DFT results

- c-[C(CH)CHCHCHCH]* + O* → c-[C(C)CHCHCHCH]* + OH* on Ir(111): RPBE//rev-vdW-DF2 activation energy E<sub>a</sub> (reference: reactants adsorbed separately) 1.38 eV